## C5H4N2O4Zn (space group P21/c)
r²SCAN+rVV10 results
m*_DOS,h: 7.4 m_e
effective density of states at the valence band edge at 300 K: 5e+20 per cm³
energy separation between the two highest valence bands: 0.00 eV

## BaSrCrSnO6 (space group F-43m)
r²SCAN+U shifted to the HSE06 gap results
optical absorption coefficient for vertical transitions at a wavelength of 589 nm: 0.00 per μm
η_max of an ideal 0.5 μm thick solar cell (direct transitions only): 15.6 %

## Ta6PtSn intermetallic (space group Pm-3)
r²SCAN results
tantalum electric field gradient (Vzz): -10.2 ×10²¹ V/m²
tantalum electric field gradient (EFG) asymmetry parameter: 0.98
modulus of the tantalum nuclear quadrupole coupling e²Qq/h: 785 MHz
highest nuclear quadrupole resonance frequency of tantalum: 151 MHz
platinum electric field gradient (Vzz): 0.00 ×10²¹ V/m²
tin electric field gradient (Vzz): 0.00 ×10²¹ V/m²

## yttrium gallium telluride Y10Ga3Te3 (space group P-62m)
r²SCAN results
gallium electric field gradient (Vzz): 5.12 ×10²¹ V/m²
gallium electric field gradient (EFG) asymmetry parameter: 0.20
modulus of the gallium nuclear quadrupole coupling e²Qq/h: 21.2 MHz
highest nuclear quadrupole resonance frequency of gallium: 10.7 MHz
tellurium electric field gradient (Vzz): -4.51 ×10²¹ V/m²
tellurium electric field gradient (EFG) asymmetry parameter: 0.84

## Ti6PdN (space group P-1)
r²SCAN results
volume per atom: 15 A^3/atom

## francium mercury telluride Fr2Hg3Te2 (space group C2/m)
r²SCAN+rVV10 results
volume per atom: 40 A^3/atom

## BaCa14Y intermetallic (space group Amm2)
r²SCAN results
calculated E_gap: 0.0 eV

## Rh3Pd2Pt3 (space group C2/m)
r²SCAN results
plasma frequency: 5.71 eV
r.m.s. Fermi speed: 3.57 ×10⁵ m/s
ρ·λ: 6.24 ×10⁻¹⁶ Ω m²
lowest Drude plasma frequency: 5.34 eV
ħω_p (max): 6.07 eV
resistivity × MFP along the best axis: 5.73 ×10⁻¹⁶ Ω m²

## Na2CrSb2S6 (space group C2/m)
r²SCAN results
unsigned on-site spin magnetic moment (Cr, w/ SOC): 2.65 μB
total spin magnetization with SOC: 2.40 μB per formula unit

## lithium nickel manganese oxide Li2NiMn3O8 (space group P4332)
r²SCAN+U shifted to the HSE06 gap results
absorption threshold for vertical transitions at α = 10 μm⁻¹: 3.77 eV
optical absorption coefficient for vertical transitions at a wavelength of 589 nm: 0.00 per μm
η_max of an ideal 0.5 μm thick solar cell (direct transitions only): 0.8 %

## strontium nickel copper silicide Sr2NiCu3Si2 (space group P3m1)
r²SCAN results
partial DOS of Sr 4d states at EF per eV and Sr atom: 0.40
partial DOS of Ni 3d states at EF per eV and Ni atom: 0.64
partial DOS of Cu 3d states at EF per eV and Cu atom: 0.086
partial DOS of Si 3p states at EF per eV and Si atom: 0.39

## CsAs2Te4 (space group P1)
r²SCAN+rVV10 results
cesium 5p occupation number per atom: 6.0
centre of gravity of the occupied Cs 5p states with respect to the top of the valence band: -8.44 eV
arsenic 4s occupation number per atom: 1.8
centre of gravity of the occupied As 4s states with respect to the top of the valence band: -10.66 eV
arsenic 4p occupation number per atom: 3.1
centre of gravity of the occupied As 4p states with respect to the top of the valence band: -3.42 eV

## LiPd7 intermetallic (space group Fm-3m)
r²SCAN results
CIELAB lightness L*: 86
CIELAB red-green coordinate a*: 4
b*: 2
chroma C*: 5

## Cu2Sc2Ge4O13 (space group P21/m)
r²SCAN+U results
E_form: -2.2 eV per atom

## Nd5Ir2 intermetallic (space group C2/c)
r²SCAN results
bulk modulus B0: 58 GPa

## SrCu3Ga2 (space group P6/mmm)
r²SCAN results
CIELAB lightness L*: 81
CIELAB red-green coordinate a*: 2
b*: 1
chroma C*: 3